r²SCAN run on hexagonal TaSi2 (tantalum disilicide) (P6222, hexagonal), carbon interstitial, lowest-energy site, C coordinated by 2 Si and 1 Ta, C referenced to diamond (remark: not checked against measurements) finished: solution energy without ZPE correction = 3.45 eV
PBEsol on r²SCAN geometries run on one extra Zn atom in a BPSG network with three B and two P to every 14 Si, defect charge 0, energetically preferred site of each cell, arithmetic mean over cells (remark: not checked against measurements; the glass is a bond-switching model) finished: insertion energy relative to bulk Zn = 1.13 eV, solution energy relative to a free zinc atom = -0.46 eV
RPBE on rescaled r²SCAN geometries run on trigonal V2N (divanadium nitride) (P-31m, trigonal), B at a vacancy trap on the V sublattice, B coordinated by 1 N, vacancy formation energy included, B from B2H6 releasing H2, removed V referenced to elemental V (remark: not checked against measurements) finished: solution energy without ZPE correction = 2.98 eV, solution energy E_sol with r²SCAN ZPE = 2.66 eV
r²SCAN run on cubic RuSi (ruthenium monosilicide) (Pm-3m, cubic), copper-for-silicon substitution (remark: not checked against measurements; may not be converged with the cell's size) finished: defect formation energy of dissolved Cu, chemical potentials fixed by bulk Cu and bulk Si = 0.60 eV
PBEsol on rescaled r²SCAN geometries run on cubic TiC (titanium monocarbide) (Fm-3m, cubic), O at a vacancy trap on the Ti sublattice, O at Ti vacancy, 5 Ti and 2 C neighbours, host C displaced off lattice sites, vacancy formation included, O2 gas and elemental Ti references (remark: not checked against measurements) finished: solution energy without ZPE correction = 0.96 eV, solution energy E_sol with r²SCAN ZPE = 0.99 eV
r²SCAN on r²SCAN+rVV10 geometries run on Y2Si2O7 in non-crystalline form, one N2 molecule, lowest-energy site in one cell, centered 2.39 Å from the nearest atom of the pristine glass, shortest contact N–O 2.54 Å (remark: not checked against measurements; a learned potential made the glass) finished: incorporation energy relative to the isolated gas species (negative if bound) = 0.83 eV
r²SCAN run on hexagonal Ti3SiC2 (titanium silicocarbide) (P63/mmc, hexagonal), silver interstitial (remark: not checked against measurements) finished: heat of solution of Ag from bulk silver = 2.18 eV
r²SCAN run on single Fe atom inserted into an amorphous SiN:H network with 20 at.% H, q = -1, EF = Eg/2 above the VBM, average of the lowest-energy sites of all cells (remark: not checked against measurements; the glass is a bond-switching model; the glass settled further in some cells) finished: insertion energy relative to bulk Fe = 1.84 eV, solution energy relative to a free iron atom = -2.79 eV
optB86b-vdW on r²SCAN geometries run on cubic Au (gold) (Fm-3m, cubic), nickel at a substitutional site (remark: not checked against measurements) finished: heat of solution of Ni from bulk nickel = 0.39 eV
PBEsol on r²SCAN geometries run on cubic intermetallic RuTi (Pm-3m, cubic), tin-for-titanium substitution (remark: not checked against measurements) finished: defect formation energy of dissolved Sn, chemical potentials fixed by bulk Sn and bulk Ti = 0.89 eV